DFT results

1. one substitutional aluminum atom on the molybdenum sublattice 2.4 Å below the hexagonal MoSi2(10-11) surface terminated by silicon: rev-vdW-DF2 signed vertical distance of Al above the clean slab's top atoms -2.39 angstrom, Δr(Al) relative to the lattice site 0.15 angstrom, Al–Si NN distance 2.57 angstrom, Al–Mo NN distance 3.01 angstrom, Al Bader charge 1.75 e, maximum host-atom displacement Δr_max 0.34 angstrom
2. (0001)-oriented β-Si3N4 with surface concentrations of 6.0 × 10¹⁴ NH2/cm² and 6.0 × 10¹⁴ NH/cm², surface N atom (bonded to 2 H and Si, and to B of the adsorbate; donating an H bond to N; level with the adsorbate-free surface's top heavy atom) beside intact adsorbed BMe3, coverage 0.67 per nm²: r2SCAN+rVV10 N-H bond length (min) 1.02 angstrom, longest N-H bond distance 1.03 angstrom, N-Si bond distance 1.80 angstrom, N–B bond length to the adsorbate 1.69 angstrom, H-to-acceptor separation in the H bond donated to nitrogen 2.01 angstrom
3. Cu on W's site in amorphous Ta40W35Si25, mean over sites: RPBE on r2SCAN geometries (remark: not checked against measurements; a learned potential made the glass; only 1 site gave a value; sites were chosen for an easy hop of the host's atom) binding energy to a neighboring W vacancy (positive = attractive) 0.27 eV, migration barrier into a neighboring W vacancy 1.93 eV, ΔEa vs W self-diffusion, vacancy hop (barrier difference − binding) -0.93 eV
4. gaseous WF3Cl2⁻, triplet, anion of: dichlorotrifluorotungsten: PBE0-D3(BJ)//ωB97X-D3(BJ) (remark: the singlet is spin-contaminated, so the true gap is probably about twice this) Eel(S = 0) − Eel(S = 1) 0.37 eV
5. gas-phase reaction Nb(nPr)Cl4 → NbCl4 + nPr: a collision-limit estimate on CCSD(T)//PBE0-D3(BJ) (remark: not checked against measurements) log10 of an upper bound on the high-pressure rate constant in s⁻¹ at 200 °C 1.9, log10 of an upper bound on the high-pressure rate constant in s⁻¹ at 300 °C 5.1, log10 of an upper bound on the high-pressure rate constant in s⁻¹ at 400 °C 7.3
6. free-standing brookite TiO2(100) slab with 6 cation layers, indexed on a 9.2 × 5.4 × 5.1 Å cell, with 1 NH3 taken up on each face per 28 Å² cell: r2SCAN+rVV10 (remark: not checked against measurements; these methods wrongly put other TiO2 phases below rutile) excess energy over bulk rutile (space group P42/mnm) and isolated NH3 at 0 K 125.8 meV per cation, total energy of the uncleaved crystal relative to that of bulk rutile (space group P42/mnm) -15.8 meV per cation
7. an extra Zn atom in hydrogenated amorphous carbon (a-C:H) with 36% H, charge 0, mean over cells' lowest sites: r²SCAN (remark: not checked against measurements; the glass is a bond-switching model; the glass settled further in some cells) dissolution energy relative to bulk Zn 1.79 eV, E_sol vs. isolated Zn atom 0.31 eV
8. gaseous CoBr(CO)3, name: bromotricarbonylcobalt: ωB97M-V without VV10//ωB97X-D3(BJ) (remark: not checked against measurements; a ground state's spin is unsure) average static electronic dipole polarizability 14.2 Å3
9. amorphous phase of InGaZnO4, one H2 molecule, at one cell's lowest site, centred 2.14 Å from the nearest atom of the undisturbed glass, closest contact H to O 1.84 Å: rev-vdW-DF2 on r2SCAN+rVV10 geometries (remark: not checked against measurements; a learned potential made the glass; for the intact gas, which may also react with the glass; the energy may include a settling of the glass) solution energy E_sol (gas-phase reference, negative = bound) 0.36 eV
10. Al [Fm-3m], interstitial F at the intrinsic stacking fault on (111), relative to its lowest site in the bulk: RPBE on rescaled r2SCAN geometries (VASP) (remark: not checked against measurements) E_seg (2.9 Å from the fault midplane, coordinated by 4 Al) -0.013 eV
11. wurtzite GaN [P63mc], B on Ga's site next to a vacancy of Ga, net spin 1 μB at charge +2 and 0 μB at charge +1, in a metastable form at charge +1: HISS (remark: the same atoms are lower as another defect; the spin is unsure; may be a broken-symmetry spin state) configuration-coordinate difference ΔQ between the q = +2 and q = +1 equilibrium geometries 1.97 amu^½ Å, max. atomic displacement, +2/+1 0.17 angstrom
12. indium zinc oxide (amorphous, 1 In per 1 Zn), Zn atom (bonded to 4 O; 2.78 Å from the defect) at interstitial H (charge -1; as H on metal; nearest metals Zn at 1.7 Å, In at 1.8 Å, Zn at 2.7 Å, Zn at 2.8 Å and Zn at 2.8 Å): r²SCAN (remark: not checked against measurements; a learned potential made the glass; usually not the lowest form at this charge; without the cell's charged background, about 0.2 eV higher per unit of positive charge; with the core hole its sign may differ) initial-state Zn 1s binding energy relative to the average for zinc in the defect-free film 0.44 eV, initial-state Zn 1s core-level shift (CLS) from the same atom's binding energy in the pristine structure -0.10 eV